| Compound | Symmetry | Theory | Result |
|---|---|---|---|
| SnGe2O6 | C2/c | r2SCAN meta-GGA | elastic stiffness C46 -2.7 GPa |
| VLi2RbS4 | Ama2 | r2SCAN+rVV10 | average electron effective mass 3.00 m_0 |
| C13H10BrClN2PdS | P-1 | r2SCAN meta-GGA | r2SCAN gap without SOC 1.58 eV |
| AgBrF3 | P1 | r2SCAN+rVV10 | effective mass of electrons in the layer plane 1.6 m_0; m*_DOS (electrons) 8.4 m_0; effective density of states at the conduction band edge at 300 K 6.1e+20 cm⁻³; separation between the lowest conduction band and the next one of the same spin 2.59 eV; separation between E_c↑ and E_c↓ 0.00 eV; m_h* 2.0 m_0 |
| Cs2BaTa6O3Br15 | P-31c | r2SCAN+rVV10 | magnitude of C_Q(Ba) 38.7 MHz; highest Ba NQR frequency 19.4 MHz; Ta-site V_zz 28.2 ×10²¹ V/m²; Ta quadrupolar asymmetry parameter η_Q 0.71; magnitude of C_Q(Ta) 2164 MHz; highest Ta NQR frequency 439 MHz |
| Y2ScSb3 | C2/m | HSE06 hybrid DFT | computed band-gap energy 0.00 eV |
| Ag9Ca2Ba | R-3m | r2SCAN meta-GGA | color coordinate L* 91; CIELAB red-green coordinate a* -1; CIELAB b* (+ yellow, − blue) 8; C* (CIELAB color) 8 |
| SrZn2Bi2 | I4/mmm | r2SCAN+rVV10 | color coordinate L* 79; CIELAB red-green coordinate a* -2; CIELAB b* (+ yellow, − blue) -2; C* (CIELAB color) 2 |
| Al2Ti3 | R-3m | r2SCAN meta-GGA | net magnetization 0.30 μ_B/atom |
| MgAg4O6 | R-3m | r2SCAN meta-GGA | average electron effective mass 1.30 m_0 |
| Al7Au4Sr3 | C2/m | r2SCAN meta-GGA | formation enthalpy -0.55 eV atom⁻¹ |
| Ba6As3S | P21/c | r2SCAN+rVV10 | net magnetization 0.10 μ_B/atom |
| C12H13N2O8V | P-1 | r2SCAN+rVV10 | nearest-neighbour bond length d(H–O) 0.97 Å; nearest-neighbour bond length d(N–H) 1.06 Å; nearest-neighbour bond length d(H–C) 1.08 Å; nearest-neighbour bond length d(C–O) 1.22 Å; nearest-neighbour bond length d(N–C) 1.33 Å; nearest-neighbour bond length d(V–O) 1.61 Å |
| Ni8VB2 | C2/m | r2SCAN meta-GGA | real permittivity ε′ at 633 nm -8.2; Im(ε) at 633 nm 32 |
| Y6As2PSe3 | C2/m | r2SCAN meta-GGA | V/N 24.1 Å^3/atom |
| Al3Pd2Rh | P-3m1 | r2SCAN meta-GGA | color coordinate L* 71; CIELAB red-green coordinate a* 12; CIELAB b* (+ yellow, − blue) 17; C* (CIELAB color) 20 |